compound & space group & theory & result \\
\hline
Y2Pt3Zn5 & Cmc21, No. 36 & r2SCAN meta-GGA & density of states at the Fermi level with spin-orbit coupling 0.41 per eV per atom; cohesive energy per atom with spin-orbit coupling (SOC) 3.85 eV per atom \\
Zr3Nb2Ir3 & P63/mcm, No. 193 & r2SCAN meta-GGA & density of states at the Fermi level with spin-orbit coupling 0.83 per eV per atom; cohesive energy per atom with spin-orbit coupling (SOC) 6.85 eV per atom \\
Ba8AgAu2 & C2/m, No. 12 & r2SCAN meta-GGA & density of states at the Fermi level with spin-orbit coupling 1.01 per eV per atom \\
Y6Pt5Ag & Immm, No. 71 & r2SCAN meta-GGA & density of states at the Fermi level with spin-orbit coupling 0.60 per eV per atom \\